First-principles data

| crystal | system | method | remark | result |
|---|---|---|---|---|
| slab model of the tetragonal ZrO2 (101) surface (P42/nmc, free-standing, 6 cation layers) | indexed on a 3.6 × 3.6 × 5.2 Å cell, 1×2 supercell, clean, 1 Si substituting for Zr per 91 Å² cell in the outermost cation layer | PBEsol on r2SCAN+rVV10 geometries | not checked against measurements | solution energy (taking up α-cristobalite and giving off monoclinic ZrO2) 0.601 eV per Si; change on doping in the vacuum-level step (face near the dopants minus far face) 0.40 eV |
| a free-standing (111) film of 6 cation layers cut from polar orthorhombic (Pca21) Hf0.5Zr0.5O2 | polar axis c, Hf and Zr in alternate planes, with 1 × (OH⁻ added on the positive face and H⁺ added on the negative face), doped with 1 Si for Hf per 45 Å² cell, dopants in the outermost cation layer at the polarization's negative face | one-shot HSE06 on r2SCAN+rVV10 orbitals and geometries | not checked against measurements; includes a lasting rearrangement of the host | solution energy (taking up α-cristobalite and giving off monoclinic HfO2) 0.830 eV per Si |
| free-standing (100) nanosheet of β-Ga2O3 (C2/m) containing 6 layers of cations | indexed on a 12.2 × 3.0 × 5.8 Å cell, 2×1 cell, bare, doped with 1 Si for Ga and 1 N for O per 35 Å² cell, dopants in the outermost cation layer | r2SCAN+rVV10 | not checked against measurements | solution energy (taking up α-cristobalite and NH3 and giving off β-Ga2O3 and H2O) 2.276 eV per Si; change on doping in the vacuum-level step (face near the dopants minus far face) 0.61 eV |